TiSi2 (space group Cmcm), V_Si–N complex, the lowest of the inequivalent Si sites, N next to 3 Si and 2 Ti
functional: r2SCAN+rVV10 on rescaled r2SCAN geometries
remark: not checked against measurements
binding energy of interstitial N to the vacancy (positive if they attract, without zero-point energy): 0.59 eV
binding energy of interstitial N to the vacancy (positive if they attract, with zero-point energy from r2SCAN): 0.60 eV